Simulation summary

- AB-type thermal ALD process for Ru on Ru(0001) (A = Ru(MeCp)2, B = CH3CH2OH), doses: 10 Pa for 2 s then 100 Pa for 10 s, with 5 s purges: a mean-field microkinetic model on RPBE//rev-vdW-DF2 (worse than guessing on published processes) (remark: this model missed its lab check; the model has no sink for the precursor's carbon, so any that stays limits growth; no growth of Ru; that may be false, as this functional puts deposition too far uphill) net Ru growth per cycle (100 °C) 0.00 atoms/nm², net Ru growth per cycle (200 °C) 0.00 atoms/nm², net Ru growth per cycle (300 °C) 0.00 atoms/nm², net Ru growth per cycle (400 °C) 0.00 atoms/nm²